Relaxed structures from a DFT study of interstitial Be at the Sb core of the 90° Shockley partial in GaSb (F-43m)

They can include metastable forms and reference structures, such as a clean host or a free molecule. Learned potentials proposed many of the starting structures, and made any amorphous part.

The defect in the dipole's cell (BeGa288Sb288, charge -3, net moment 1 μB), relaxed in r2SCAN:
577
Lattice="21.2393 -21.3152 0.0118 23.7565 21.3152 -0.032 0 0 17.3492" pbc="T T T"
Sb 22.12 -18.208 0.026
Ga 24.592 -17.305 0.019
Sb 16.965 -14.65 0.012
Sb 24.486 -14.649 0.011
Ga 19.473 -13.759 0.016
Ga 26.95 -13.71 0.002
Sb 11.878 -11.137 0.015
Sb 19.442 -11.096 0.01
Ga 21.952 -10.209 0.006
Sb 21.988 -7.551 0.007
Ga 16.98 -6.66 0.001
Ga 24.497 -6.651 0.001
Ga 31.916 -6.7 -0.002
Ga 9.31 -6.629 0.013
Sb 9.222 -3.961 0.02
Sb 17.104 -3.997 -0.004
Sb 24.618 -3.997 0.005
Ga 34.432 -3.314 0.022
Ga 4.17 -3.101 0.02
Ga 19.657 -3.12 0.003
Sb 20.005 -0.472 0.003
Sb 41.409 -0.476 0.015
Ga 22.523 0.444 -0.004
Ga 38.926 0.449 -0.003
Sb 22.84 3.094 -0.005
Sb 38.333 3.059 0.003
Sb 15.507 3.234 -0.003
Ga 17.987 4.049 -0.004
Ga 25.366 3.998 -0.012
Ga 40.831 4.004 -0.005
Sb 18.062 6.681 -0.012
Sb 25.492 6.659 -0.01
Ga 28.013 7.55 -0.013
Ga 35.616 7.468 -0.014
Ga 20.548 7.556 -0.01
Sb 20.58 10.2 -0.013
Sb 28.059 10.214 -0.013
Ga 23.066 11.101 -0.015
Ga 30.578 11.099 -0.017
Sb 23.04 13.753 -0.018
Sb 30.559 13.769 -0.018
Ga 25.528 14.655 -0.014
Sb 25.436 17.31 -0.016
Ga 20.427 18.172 -0.014
Sb 3.829 -0.442 0.114
Ga 8.609 0.434 0.078
Ga 1.305 0.458 0.062
Sb 34.918 -0.736 0.233
Ga 14.936 0.675 0.346
Ga 12.653 0.668 1.347
Sb 37.46 -0.638 1.922
Sb 13.23 -3.872 2.003
Sb 11.868 3.16 2.023
Sb 30.626 -11.079 2.139
Ga 13.174 -6.565 2.094
Ga 38.003 -3.241 2.12
Ga 15.857 -3.056 2.144
Sb 31.03 -0.456 2.124
Ga 42.597 0.478 2.147
Ga 29.169 3.976 2.132
Ga 7.03 4.064 2.125
Ga 14.279 4.153 2.129
Sb 29.273 6.649 2.147
Ga 31.82 7.507 2.136
Ga 9.415 7.609 2.094
Sb 31.858 10.201 2.143
Sb 19.309 13.719 2.146
Ga 21.782 14.622 2.15
Sb 21.691 17.272 2.142
Sb 18.374 -18.203 2.194
Ga 20.865 -17.301 2.196
Sb 20.744 -14.647 2.184
Sb 28.189 -14.611 2.153
Ga 15.631 -13.831 2.181
Ga 23.238 -13.755 2.178
Sb 15.641 -11.135 2.172
Sb 23.201 -11.1 2.173
Ga 10.621 -10.187 2.182
Ga 18.164 -10.227 2.182
Ga 25.692 -10.191 2.171
Ga 33.122 -10.249 2.155
Sb 18.209 -7.551 2.188
Sb 33.111 -7.625 2.163
Sb 10.638 -7.484 2.175
Sb 25.725 -7.541 2.169
Ga 35.616 -6.855 2.177
Ga 20.739 -6.668 2.179
Ga 28.221 -6.645 2.156
Sb 35.595 -4.252 2.181
Sb 5.471 -3.968 2.197
Sb 20.866 -4.005 2.188
Sb 28.324 -3.995 2.16
Ga 23.396 -3.1 2.174
Ga 30.828 -3.112 2.164
Ga 7.977 -3.022 2.234
Sb 16.403 -0.439 2.242
Sb 23.694 -0.448 2.187
Ga 18.895 0.432 2.201
Ga 33.534 0.373 2.166
Ga 26.238 0.457 2.155
Sb 34.228 2.975 2.176
Sb 4.597 3.104 2.177
Sb 19.14 3.088 2.164
Sb 26.603 3.105 2.154
Ga 36.895 3.767 2.173
Ga 21.636 3.992 2.168
Sb 36.87 6.504 2.162
Sb 21.759 6.649 2.161
Sb 14.347 6.764 2.156
Ga 16.846 7.557 2.156
Ga 24.259 7.554 2.159
Sb 16.859 10.186 2.151
Sb 24.307 10.214 2.157
Ga 19.338 11.077 2.153
Ga 26.811 11.114 2.156
Sb 26.796 13.777 2.158
Ga 29.303 14.682 2.159
Ga 24.151 18.19 2.151
Sb 23.845 20.852 2.171
Ga 5.116 0.464 2.269
Sb 7.703 -0.355 2.423
Sb 12.668 -0.384 3.873
Ga 12.084 -2.981 4.226
Be 36.833 -0.287 4.244
Ga 10.668 4.119 4.223
Sb 10.655 6.747 4.245
Sb 16.946 -14.686 4.349
Sb 24.484 -14.648 4.346
Ga 26.961 -13.745 4.337
Sb 11.874 -11.139 4.347
Sb 19.437 -11.119 4.345
Sb 26.921 -11.095 4.335
Ga 14.382 -10.187 4.33
Ga 21.947 -10.222 4.342
Ga 29.404 -10.203 4.316
Sb 21.991 -7.563 4.34
Sb 29.414 -7.564 4.327
Sb 14.408 -7.488 4.303
Ga 24.496 -6.652 4.337
Ga 31.905 -6.718 4.331
Sb 31.944 -4.085 4.338
Sb 39.236 -4.078 4.307
Sb 24.622 -3.998 4.337
Ga 34.433 -3.3 4.343
Ga 27.133 -3.091 4.332
Sb 34.537 -0.664 4.35
Sb 41.481 -0.511 4.316
Sb 27.419 -0.441 4.337
Ga 29.943 0.458 4.342
Sb 15.427 3.1 4.273
Sb 22.85 3.095 4.335
Sb 30.377 3.097 4.331
Sb 8.204 3.232 4.328
Ga 32.975 3.927 4.341
Ga 17.918 3.971 4.326
Ga 25.377 4.004 4.326
Ga 40.809 3.966 4.333
Sb 18.037 6.623 4.32
Sb 33.054 6.61 4.326
Sb 25.506 6.668 4.324
Ga 20.523 7.528 4.328
Ga 35.605 7.468 4.324
Ga 13.128 7.612 4.325
Ga 28.03 7.563 4.317
Sb 13.123 10.233 4.323
Sb 20.563 10.182 4.324
Sb 28.085 10.235 4.319
Ga 15.631 11.033 4.328
Ga 23.051 11.086 4.326
Ga 30.61 11.141 4.312
Sb 15.618 13.652 4.335
Sb 23.023 13.741 4.326
Sb 30.625 13.829 4.317
Ga 18.071 14.596 4.312
Ga 25.511 14.639 4.324
Sb 25.406 17.295 4.326
Ga 20.449 18.139 4.317
Sb 22.127 -18.206 4.364
Ga 24.601 -17.3 4.358
Ga 19.46 -13.783 4.352
Ga 16.952 -6.625 4.355
Ga 9.395 -6.512 4.353
Sb 17.042 -3.95 4.366
Sb 9.423 -3.799 4.359
Ga 4.131 -3.116 4.355
Ga 19.616 -3.1 4.352
Sb 3.781 -0.456 4.365
Sb 19.957 -0.451 4.433
Ga 15.151 0.426 4.392
Ga 22.496 0.445 4.378
Ga 1.27 0.457 4.364
Sb 38.303 2.978 4.356
Ga 39.037 0.382 4.51
Ga 8.809 0.669 4.695
Ga 11.086 0.659 5.699
Sb 11.818 3.152 6.37
Ga 9.427 7.593 6.434
Sb 18.351 -18.231 6.535
Ga 20.845 -17.32 6.532
Sb 20.734 -14.661 6.523
Sb 28.188 -14.603 6.52
Ga 15.623 -13.838 6.513
Ga 23.23 -13.764 6.517
Sb 15.639 -11.142 6.493
Sb 23.195 -11.106 6.512
Sb 30.635 -11.086 6.477
Ga 10.62 -10.191 6.514
Ga 18.163 -10.24 6.509
Ga 25.687 -10.195 6.5
Ga 33.121 -10.224 6.498
Sb 18.217 -7.568 6.504
Sb 33.12 -7.6 6.5
Sb 10.636 -7.49 6.519
Sb 25.72 -7.542 6.506
Ga 35.615 -6.791 6.501
Ga 20.744 -6.678 6.507
Ga 13.169 -6.569 6.491
Ga 28.217 -6.645 6.498
Sb 35.621 -4.179 6.517
Sb 5.444 -4.006 6.51
Sb 20.875 -4.018 6.504
Sb 28.318 -3.994 6.506
Sb 13.218 -3.875 6.481
Ga 38.057 -3.214 6.499
Ga 7.937 -3.054 6.507
Ga 23.405 -3.11 6.507
Ga 30.818 -3.109 6.511
Sb 23.729 -0.459 6.519
Sb 31.09 -0.461 6.534
Ga 42.559 0.437 6.543
Ga 26.238 0.467 6.507
Sb 34.211 2.962 6.505
Sb 4.596 3.117 6.517
Sb 19.114 3.08 6.504
Sb 26.592 3.115 6.504
Ga 36.859 3.771 6.507
Ga 14.302 4.015 6.46
Ga 21.626 3.978 6.5
Ga 29.143 4.004 6.504
Ga 7.04 4.077 6.522
Sb 36.861 6.506 6.49
Sb 21.753 6.64 6.497
Sb 14.327 6.664 6.476
Sb 29.262 6.67 6.497
Ga 16.823 7.511 6.486
Ga 24.258 7.54 6.495
Ga 31.802 7.543 6.491
Sb 16.856 10.145 6.487
Sb 24.303 10.2 6.493
Sb 31.849 10.224 6.489
Ga 19.328 11.072 6.49
Ga 26.808 11.094 6.491
Sb 19.301 13.72 6.49
Sb 26.784 13.755 6.489
Ga 21.776 14.629 6.497
Ga 29.288 14.65 6.482
Sb 21.684 17.283 6.506
Ga 24.151 18.201 6.499
Sb 23.867 20.864 6.528
Ga 15.809 -3.015 6.558
Sb 37.653 -0.611 6.583
Sb 7.357 -0.435 6.612
Ga 33.644 0.31 6.617
Ga 18.66 0.44 6.594
Ga 4.882 0.455 6.565
Sb 16.058 -0.353 6.744
Sb 11.081 -0.413 8.203
Ga 29.41 -10.189 8.645
Sb 14.442 -7.539 8.636
Ga 11.717 -3.009 8.551
Ga 10.682 4.099 8.558
Sb 10.644 6.727 8.603
Ga 13.126 7.579 8.639
Sb 13.12 10.207 8.644
Ga 15.625 11.019 8.649
Sb 15.611 13.638 8.644
Sb 22.124 -18.212 8.701
Ga 24.594 -17.305 8.693
Sb 16.94 -14.68 8.685
Sb 24.487 -14.649 8.685
Ga 19.453 -13.775 8.687
Ga 26.952 -13.708 8.676
Sb 11.874 -11.136 8.685
Sb 19.432 -11.11 8.684
Sb 26.92 -11.068 8.671
Ga 14.392 -10.222 8.664
Ga 21.943 -10.216 8.68
Sb 21.983 -7.556 8.683
Sb 29.431 -7.55 8.66
Ga 16.979 -6.662 8.674
Ga 24.492 -6.654 8.678
Ga 31.923 -6.689 8.668
Ga 9.309 -6.63 8.688
Sb 31.986 -4.055 8.667
Sb 39.233 -4.096 8.689
Sb 9.222 -3.962 8.694
Sb 17.104 -3.998 8.67
Sb 24.613 -3.998 8.684
Ga 34.46 -3.188 8.673
Ga 4.168 -3.105 8.696
Ga 19.656 -3.12 8.679
Ga 27.125 -3.09 8.678
Sb 34.954 -0.608 8.695
Sb 20.008 -0.473 8.681
Sb 41.318 -0.486 8.687
Sb 27.393 -0.437 8.693
Ga 22.528 0.443 8.681
Ga 1.303 0.453 8.745
Ga 29.911 0.458 8.695
Sb 38.274 3.008 8.674
Sb 8.267 3.113 8.66
Sb 22.842 3.094 8.675
Sb 30.378 3.096 8.675
Sb 15.51 3.234 8.671
Ga 32.978 3.941 8.665
Ga 17.99 4.049 8.671
Ga 25.368 3.997 8.68
Ga 40.784 3.967 8.664
Sb 33.051 6.621 8.662
Sb 18.065 6.68 8.665
Sb 25.494 6.658 8.671
Ga 28.017 7.545 8.676
Ga 35.603 7.47 8.659
Ga 20.548 7.562 8.663
Sb 20.577 10.208 8.661
Sb 28.06 10.21 8.667
Ga 23.066 11.101 8.662
Ga 30.578 11.095 8.668
Sb 23.037 13.753 8.663
Sb 30.559 13.765 8.661
Ga 18.063 14.583 8.666
Ga 25.527 14.651 8.661
Sb 25.432 17.306 8.663
Ga 20.423 18.179 8.671
Sb 3.828 -0.446 8.792
Ga 8.611 0.432 8.754
Ga 38.756 0.37 8.797
Ga 14.938 0.676 9.019
Ga 12.655 0.668 10.019
Sb 13.23 -3.872 10.676
Ga 33.588 0.357 10.71
Sb 11.869 3.159 10.698
Sb 28.19 -14.61 10.827
Ga 23.234 -13.757 10.848
Sb 15.642 -11.131 10.843
Sb 23.201 -11.101 10.845
Sb 30.626 -11.078 10.812
Ga 25.692 -10.19 10.845
Ga 33.121 -10.248 10.827
Sb 33.114 -7.624 10.832
Sb 10.638 -7.483 10.849
Sb 25.728 -7.54 10.844
Ga 35.616 -6.852 10.825
Ga 13.174 -6.564 10.766
Ga 28.226 -6.644 10.832
Sb 35.597 -4.253 10.806
Sb 28.332 -3.993 10.84
Ga 15.857 -3.056 10.817
Ga 30.837 -3.111 10.834
Ga 42.549 0.449 10.821
Sb 34.234 2.978 10.817
Sb 19.14 3.089 10.841
Ga 36.884 3.798 10.839
Ga 21.635 3.993 10.846
Ga 7.031 4.065 10.799
Ga 14.28 4.153 10.803
Sb 36.867 6.523 10.83
Sb 21.758 6.65 10.834
Sb 29.273 6.651 10.847
Sb 14.347 6.764 10.832
Ga 9.415 7.61 10.767
Ga 16.847 7.557 10.833
Ga 24.259 7.554 10.838
Sb 16.86 10.185 10.83
Sb 24.307 10.214 10.834
Sb 31.858 10.203 10.837
Ga 19.337 11.079 10.833
Ga 26.811 11.115 10.835
Sb 19.306 13.72 10.836
Sb 26.796 13.777 10.834
Ga 21.776 14.631 10.829
Ga 29.304 14.681 10.836
Sb 21.68 17.281 10.831
Ga 24.143 18.192 10.826
Sb 23.815 20.851 10.837
Sb 18.364 -18.217 10.855
Ga 20.853 -17.306 10.86
Sb 20.74 -14.651 10.852
Ga 15.631 -13.826 10.855
Ga 10.621 -10.186 10.857
Ga 18.164 -10.224 10.855
Sb 18.21 -7.549 10.861
Ga 20.739 -6.667 10.854
Sb 5.472 -3.969 10.873
Sb 20.865 -4.004 10.864
Ga 37.999 -3.229 10.865
Ga 23.395 -3.099 10.856
Ga 7.978 -3.022 10.908
Sb 31.076 -0.461 10.866
Sb 16.402 -0.439 10.916
Sb 23.689 -0.447 10.881
Ga 18.894 0.433 10.876
Ga 5.117 0.463 10.944
Ga 26.231 0.458 10.885
Sb 4.599 3.104 10.851
Sb 26.603 3.106 10.853
Ga 29.17 3.978 10.87
Ga 31.82 7.512 10.855
Sb 37.488 -0.633 10.976
Sb 7.704 -0.355 11.098
Sb 12.666 -0.384 12.546
Sb 34.892 -0.704 12.726
Ga 12.084 -2.982 12.9
Sb 15.425 3.1 12.948
Ga 10.669 4.121 12.897
Sb 10.654 6.749 12.919
Sb 22.121 -18.204 13.03
Ga 24.597 -17.299 13.028
Sb 16.964 -14.669 13.017
Sb 24.483 -14.646 13.018
Ga 19.47 -13.77 13.021
Ga 26.962 -13.742 13.009
Sb 11.878 -11.13 13.022
Sb 19.445 -11.108 13.017
Sb 26.925 -11.091 13.008
Ga 14.386 -10.179 13.001
Ga 21.953 -10.216 13.015
Ga 29.408 -10.196 12.988
Sb 21.997 -7.558 13.014
Sb 29.428 -7.556 12.999
Sb 14.409 -7.482 12.976
Ga 31.92 -6.696 12.997
Ga 16.954 -6.621 13.028
Ga 24.502 -6.648 13.011
Ga 9.396 -6.513 13.029
Sb 31.949 -4.062 13.019
Sb 39.234 -4.08 13.03
Sb 24.63 -3.995 13.012
Sb 17.041 -3.947 13.04
Sb 9.424 -3.8 13.034
Ga 34.45 -3.292 12.962
Ga 4.13 -3.112 13.027
Ga 19.615 -3.099 13.028
Ga 27.14 -3.086 13.014
Sb 3.773 -0.452 13.033
Sb 41.405 -0.468 12.998
Sb 27.475 -0.446 13.031
Ga 38.883 0.38 12.976
Ga 1.258 0.457 13.024
Sb 30.423 3.045 13.032
Sb 38.322 3.021 12.991
Sb 22.847 3.097 13.015
Sb 8.205 3.234 13.002
Ga 33.039 3.856 13.029
Ga 17.915 3.971 13.002
Ga 25.373 4.006 13.016
Ga 40.811 3.983 12.985
Sb 18.035 6.623 12.997
Sb 33.081 6.566 13.024
Sb 25.504 6.67 13.005
Ga 20.522 7.524 13.002
Ga 35.615 7.48 12.999
Ga 13.128 7.616 13
Ga 28.026 7.57 13.005
Sb 13.122 10.237 12.997
Sb 20.564 10.175 12.997
Sb 28.085 10.241 13
Ga 15.627 11.045 13.001
Ga 23.049 11.088 13.001
Ga 30.61 11.146 12.998
Sb 15.612 13.666 13
Sb 23.022 13.744 12.999
Sb 30.625 13.833 12.996
Ga 18.07 14.597 13.008
Ga 25.509 14.644 12.998
Sb 25.406 17.299 12.998
Ga 20.431 18.187 12.995
Sb 19.948 -0.45 13.111
Ga 15.149 0.425 13.066
Ga 22.484 0.447 13.062
Ga 30.046 0.379 13.152
Ga 8.81 0.671 13.369
Ga 11.086 0.66 14.374
Sb 11.817 3.153 15.045
Ga 14.301 4.016 15.135
Ga 9.427 7.597 15.108
Sb 18.357 -18.213 15.198
Ga 20.85 -17.311 15.201
Sb 20.74 -14.652 15.194
Sb 28.188 -14.6 15.193
Ga 15.679 -13.777 15.181
Ga 23.235 -13.76 15.19
Sb 15.665 -11.099 15.167
Sb 23.199 -11.101 15.186
Sb 30.637 -11.082 15.151
Ga 10.623 -10.192 15.192
Ga 18.185 -10.214 15.183
Ga 25.69 -10.192 15.174
Ga 33.123 -10.213 15.172
Sb 33.122 -7.588 15.174
Sb 10.637 -7.49 15.196
Sb 18.228 -7.549 15.178
Sb 25.727 -7.541 15.179
Ga 35.619 -6.775 15.172
Ga 20.754 -6.667 15.181
Ga 13.169 -6.569 15.167
Ga 28.224 -6.643 15.169
Sb 35.598 -4.156 15.17
Sb 5.444 -3.999 15.183
Sb 20.88 -4.01 15.178
Sb 28.333 -3.998 15.176
Sb 13.217 -3.875 15.156
Ga 7.938 -3.052 15.181
Ga 23.41 -3.104 15.179
Ga 38 -3.132 15.175
Ga 15.807 -3.015 15.233
Ga 30.804 -3.027 15.172
Sb 23.734 -0.456 15.191
Sb 31.486 -0.489 15.184
Sb 37.787 -0.469 15.185
Ga 35.184 0.359 15.158
Ga 4.879 0.458 15.234
Ga 26.249 0.458 15.174
Ga 42.57 0.454 15.181
Sb 34.468 2.977 15.17
Sb 4.593 3.119 15.189
Sb 19.109 3.079 15.179
Sb 26.611 3.108 15.177
Ga 36.995 3.914 15.161
Ga 21.618 3.978 15.175
Ga 29.173 3.995 15.172
Ga 7.038 4.079 15.196
Sb 21.75 6.639 15.171
Sb 36.931 6.601 15.165
Sb 14.325 6.666 15.151
Sb 29.271 6.663 15.171
Ga 16.819 7.518 15.162
Ga 24.252 7.544 15.17
Ga 31.815 7.525 15.165
Sb 16.851 10.154 15.163
Sb 24.301 10.203 15.166
Sb 31.857 10.212 15.165
Ga 19.332 11.056 15.165
Ga 26.804 11.102 15.165
Sb 19.311 13.699 15.163
Sb 26.783 13.762 15.162
Ga 21.776 14.636 15.168
Ga 29.287 14.658 15.157
Sb 21.684 17.291 15.165
Ga 24.15 18.204 15.171
Sb 23.866 20.87 15.194
Sb 7.355 -0.433 15.284
Ga 18.651 0.44 15.27
Sb 16.051 -0.353 15.42
Sb 11.079 -0.412 16.878
Ga 11.717 -3.009 17.226
Ga 30.006 0.382 17.188
Ga 10.681 4.101 17.233
Sb 26.918 -11.071 17.346
Ga 14.396 -10.219 17.341
Ga 29.407 -10.195 17.321
Sb 29.425 -7.558 17.335
Sb 14.443 -7.536 17.313
Sb 31.934 -4.069 17.329
Sb 39.234 -4.097 17.31
Ga 27.129 -3.088 17.337
Sb 27.446 -0.445 17.331
Sb 30.418 3.045 17.316
Sb 8.265 3.115 17.334
Ga 33.037 3.856 17.307
Sb 33.079 6.566 17.312
Sb 10.644 6.729 17.277
Ga 13.126 7.583 17.314
Sb 13.12 10.213 17.318
Ga 15.622 11.035 17.325
Sb 15.605 13.66 17.325
Ga 18.067 14.579 17.321
